When the (110) surface of GaP (F-43m) is measured, the electron affinity is 3.45 eV (single crystal, (110) face, cleaved surface, approximate preliminary value, photoemission). At the HSE06@PBE level, 3C-gallium phosphide (110) (7.7 Å thick layer) shows an electron affinity χ of 3.9 eV. At the PBEsol level, a (110) slab of InP (indium phosphide) (about 8 Å thick, with antimony in place of the outermost phosphorus) shows an electron affinity χ of 3.8 eV.